A Ga atom (bonded to 4 O; 2.30 Å from the defect) at an O vacancy with one H 3.1 Å away (charge -1; as H on metal; the missing O was bonded to 3 Ga; the metals nearest to the vacant site are Ga at 1.6 Å, Ga at 2.3 Å, Ga at 2.6 Å, Ga at 3.0 Å and Zn at 3.2 Å) in amorphous multicomponent oxide with In, Ga and Zn cations in a mole ratio of 1:4:1 was studied in r2SCAN (remark: not checked against measurements; a learned potential made the glass; it may ionize in a larger cell; metals trap two of the electrons, and in HSE06 such forms are almost never as stable as charge +1; includes a lasting rearrangement of the glass; without the cell's charged background, about 0.2 eV higher per unit of positive charge; with the core hole its sign may differ), where its Ga 1s binding energy shift without final-state effects, relative to the Ga average in the defect-free film equals 0.19 eV and its Ga 1s binding energy shift in the initial-state approximation, relative to the same atom without the defect equals -0.19 eV.
Within HSE06 (partly with r2SCAN force constants) + T-matrix and Boltzmann transport, Al_{i} in α-Ga2O3 (charge state +3, free-carrier scattering neglected, defect concentration 1 × 10²⁰ cm⁻³, directionally averaged) (remark: the same calculation in r2SCAN missed its lab check on dopants that give free carriers; the defect's scattering is probably a little low) is found to have a lattice thermal conductivity reduction at 300 K of 25 % and an additional thermal resistivity at 300 K of 23 m K/kW.
Within r2SCAN+rVV10, an F atom (bonded to Mo; F-Mo 1.81 Å) of intact adsorbed MoF6 on monoclinic HfO2 (-111) surface after fluorination (18.3 × 10¹⁴ F atoms/cm²) (coverage 0.76 × 10¹⁴ cm⁻²) (remark: the surface is metastable, as it has a lower form; a bond of the surface opens) is found to have a height z (z = 0 at the top heavy atom of the adsorbate-free surface) of 3.7 Å.
Within ωB97M-V/SMD//B3LYP-D4, the aqueous cleavage of the Si-H bond of Si(OH)-H on an edge of a ten-atom cage cut from silicon and capped with H, as on a (100) face (a cluster model of silicon) by acid hydrolysis with H3O⁺ (direct reaction in 1 M etchant without forming an adduct, 3 extra explicit solvent waters) (remark: this method missed its lab check; probably too high, as the hydronium must stay beside the bond) is found to have a Gibbs energy of activation at 25 °C taken as the largest increase from the reactants or any preceding minimum of 117.6 kJ/mol, a per-bond log10 TST rate (rate in s⁻¹) for 1 M etchant at T = 25 °C of -7.8 and a log_10 of the per-bond second-order Eyring rate constant (M⁻¹ s⁻¹) at 25 °C in the dilute limit of -7.8.
Within LAK ΔSCF on r2SCAN geometries, an In atom (with a share of the trapped electrons; neighbours O at 2.27, 2.29, 2.31 and 2.42 Å; nearest metal Ga at 2.85 Å; 1.67 Å from the defect) at an O vacancy holding one H (charge -1; as H on metal; the missing O was bonded to 1 In, 1 Ga and 1 Zn; nearest metals In at 1.7 Å, Ga at 1.8 Å, Ga at 2.7 Å, Ga at 3.1 Å and In at 3.7 Å) in amorphous multicomponent oxide with In, Ga and Zn cations in a mole ratio of 3:2:1 (remark: not checked against measurements; a learned potential made the glass; metals trap two of the electrons, and in HSE06 such forms are almost never as stable as charge +1; includes a lasting rearrangement of the glass; without the cell's charged background, about 0.2 eV higher per unit of positive charge) is found to have an In 3d core-level shift (CLS) from the mean In binding energy in the pristine film of -0.10 eV.
Within HSE06, Pt_{C} in diamond (C) (charge +1, spin 1/2, about C3v symmetry, nucleus: C with 3 C at 1.49 to 1.52 Å and 1 Pt at 1.86 Å, 3.12 Å from the atom with the most spin, mean of 3 alike) is found to have a ¹³C hyperfine tensor eigenvalue with the smallest absolute value of -1.71 MHz, an intermediate-magnitude principal value of the ¹³C hyperfine tensor of -2.42 MHz, a ¹³C hyperfine principal value A_zz (largest in magnitude) of 10.6 MHz and a core-polarization correction to the ¹³C Fermi-contact hyperfine coupling of -4.11 MHz.
Within r2SCAN, an O atom (bonded to 1 In and 3 Zn; 3.21 Å from the defect) at interstitial H (charge +1; as a hydroxyl; nearest metals Zn at 2.4 Å, Zn at 2.6 Å, Zn at 2.6 Å, Zn at 2.8 Å and Zn at 2.9 Å) in amorphous indium zinc oxide with an atomic In:Zn ratio of 1:5 (remark: not checked against measurements; a learned potential made the glass; includes a lasting rearrangement of the glass; without the cell's charged background, about 0.2 eV higher per unit of positive charge; with the core hole its sign may differ) is found to have an O 1s binding energy shift without final-state effects, relative to the O average in the defect-free film of -0.03 eV and an O 1s binding energy shift in the initial-state approximation, relative to the same atom without the defect of -0.20 eV.
Within rev-vdW-DF2, the reaction Ti(N(CH3)2)2Cl2* → Ti(CH3NCH2)(N(CH3)2)Cl2* + H* on Si/Ti-terminated C54-TiSi2(131) (axes a < b < c) (remark: this method puts whole depositions too far uphill) is found to have a reaction energy for separately adsorbed reactants and products of -0.11 eV.
The etch step (*Si)3CH + CF3(g) → (*Si)3C• + CHF3(g) (CF3• taking H) on 4H-SiC(000-1) slab whose top-layer C atoms are each capped with a single H (simulation cell of 0.98 nm²) was studied in r2SCAN+rVV10 (remark: not checked against measurements; on the hexagonally stacked one of this polytype's two terraces), where its adsorption energy E_ads before reaction (negative = exothermic) equals -0.20 eV, its ΔE (separated reactants → separated products) equals -0.25 eV, its ΔE (separated reactants → adsorbed products) equals -0.54 eV and its energy required to desorb the volatile reaction product equals 0.29 eV.
Ge on Si's site next to interstitial Cu in diamond cubic Si (Fd-3m) (charge 0, spin 1/2, about C2v symmetry, nucleus: Si with 4 Si at 2.36 to 2.39 Å and 1 Cu at 2.71 Å, 2.71 Å from the atom with the most spin) was studied in DD-PBE0 on HSE06 geometries (remark: probably depends on the cell's size; the isotropic part lacks core polarization), where its isotropic part of the ²⁹Si hyperfine tensor equals -25.3 MHz and its ²⁹Si dipolar hyperfine coupling T (A∥ = a_iso + 2T) equals -0.20 MHz.
Al_{Zn}–V_{Zn} in zinc-blende ZnS (charge -1, Cs symmetry, local vibrational mode: the 3rd highest of 5 found about its light atoms) was studied in HSE06 at r2SCAN's lattice (remark: the defect has a further local mode, which wasn't calculated), where its vibrational wavenumber in the harmonic approximation using a cell with 64 sites and a single k point equals 419 cm-1.
Within ωB97M-V//ωB97X-D3(BJ), the gas-phase protolysis Pt(CH3)2CpI + HI → Pt(CH3)CpI2 + CH4 (remark: this method missed its lab check on activation energies) is found to have a singlet TS enthalpy at 298 K with respect to the isolated reactants (step 1 of 2) of 111.9 kJ/mol.